Simulation summary

cubic RuAl (space group Pm-3m), Zr substituting for Al at the (110) antiphase boundary, R = 1/2[1-11], after in-plane sliding away from the ideal structure
functional: RPBE on r2SCAN geometries
remark: not checked against measurements
segregation energy at the site closest to the fault plane (negative = bound): -0.106 eV

cubic Nb (space group Im-3m), palladium on the niobium sublattice at the γus configuration for (110) slip by 1/2[1-11]
functional: r2SCAN
remark: not checked against measurements
segregation energy at the site closest to the fault plane (negative = bound): 0.187 eV
E_seg at the most stable site near the fault, negative for binding: 0.057 eV
Δγ per 1% of sites (dilute random solution estimate): 16.9 mJ/m²

InP (space group F-43m), Sb on In's site at the coherent twin boundary on (111), a rotation twin, charge 0
functional: PBEsol on rescaled r2SCAN geometries (VASP)
remark: not checked against measurements
segregation energy at the site closest to the fault plane (negative = bound): -0.028 eV
E_seg at the most stable site near the fault, negative for binding: -0.076 eV

P in place of one Rh atom 0.5 Å below the Si-terminated MnP-type RhSi(011) surface, axes b < a < c, P relaxes off the site
functional: rev-vdW-DF2
remark: this method missed its lab check on pure metals; reference state: a whole plane shifted sideways, so it may depend on the slab's size
energy of segregation from the corresponding site 3.3 Å deep to this site (negative if favorable): -1.19 eV

cubic InAs (space group F-43m), Zn substituting for In at the (110) antiphase boundary, laterally displaced from the ideal structure, net charge -1 e (e > 0)
functional: PBEsol on r2SCAN geometries
remark: not checked against measurements
segregation energy at the site closest to the fault plane (negative = bound): 0.082 eV
E_seg at the most stable site near the fault, negative for binding: -0.018 eV

hexagonal Ru (space group P63/mmc), Pb replacing Ru at the coherent twin interface with (10-12) twin plane
functional: PBEsol on r2SCAN geometries
remark: not checked against measurements; the reference site may not be converged
segregation energy at the smaller site in the fault plane (negative = bound): 0.116 eV
E_seg at the most stable site near the fault, negative for binding: -0.794 eV

hexagonal Re (space group P63/mmc), In substituting for Re at the I2 intrinsic stacking fault on (0001)
functional: r2SCAN
remark: not checked against measurements; the reference site may not be converged
segregation energy at the site closest to the fault plane (negative = bound): -0.086 eV
E_seg at the most stable site near the fault, negative for binding: -0.087 eV

NiAl (space group Pm-3m), Fe on Al's site at the antiphase boundary on (112), with a shift of 1/2[11-1]
functional: RPBE on r2SCAN geometries
remark: not checked against measurements
segregation energy at the site closest to the fault plane (negative = bound): -0.326 eV

C in place of one Ti atom 2.2 Å below the TiN(100) surface, carbon relaxes away from the ideal site
functional: r2SCAN+rVV10 on rescaled rev-vdW-DF2 geometries
remark: the same calculation in rev-vdW-DF2 missed its lab check on pure metals; metastable, as a structure with a displaced host atom lies over 1 eV lower; reference state: run without spin, though it may be magnetic
energy of segregation from the corresponding site 4.2 Å deep to this site (negative if favorable): -0.14 eV

hexagonal ZnO (space group P63mc), interstitial lithium at a prismatic stacking fault lying in the (11-20) plane, R = 1/2[1-101], q = +1
functional: r2SCAN
remark: not checked against measurements
E_seg at the most favorable fault site, negative for attraction to the fault: -0.521 eV

Rh (space group Fm-3m), Y on Rh's site at the top of the slip by 1/6[11-2] on (111)
functional: RPBE on r2SCAN geometries
remark: not checked against measurements
segregation energy at the site closest to the fault plane (negative = bound): -0.278 eV

Mo (space group Im-3m), Be on Mo's site at the top of the slip by 1/2[1-11] on (110)
functional: r2SCAN
remark: not checked against measurements
segregation energy at the site closest to the fault plane (negative = bound): -0.583 eV
Δγ per 1% of sites (dilute random solution estimate): -25.3 mJ/m²

cubic Ir (space group Fm-3m), P_Ir at the (111) intrinsic stacking fault
functional: RPBE on r2SCAN geometries
remark: not checked against measurements; a lower structure may be missing
segregation energy at the site closest to the fault plane (negative = bound): -0.333 eV

B-doped Cu(110) (one substitutional B in the topmost layer)
functional: r2SCAN+rVV10 on rescaled rev-vdW-DF2 geometries
remark: the same calculation in rev-vdW-DF2 missed its lab check on pure metals; reference state: a whole plane shifted sideways, so it may depend on the slab's size
energy of segregation from the corresponding site 3.7 Å deep to this site (negative if favorable): -0.84 eV

substitutional C at the Ir site 0.8 Å below the Si-terminated IrSi(011) surface, axis convention b < a < c, C relaxes away from the substitutional site
functional: r2SCAN+rVV10 on rescaled rev-vdW-DF2 geometries
remark: the same calculation in rev-vdW-DF2 missed its lab check on pure metals; reference state: a whole plane shifted sideways, so it may depend on the slab's size
energy of segregation from the corresponding site 3.5 Å deep to this site (negative if favorable): -0.14 eV

Co/Si-terminated CoSi(100) with one Co atom 0.9 Å below the surface replaced by Ag, silver relaxes away from the ideal site
functional: r2SCAN+rVV10 on rescaled rev-vdW-DF2 geometries
remark: the same calculation in rev-vdW-DF2 missed its lab check on pure metals; the slab may have a lower magnetic state
energy of segregation from the corresponding site 4.3 Å deep to this site (negative if favorable): -1.79 eV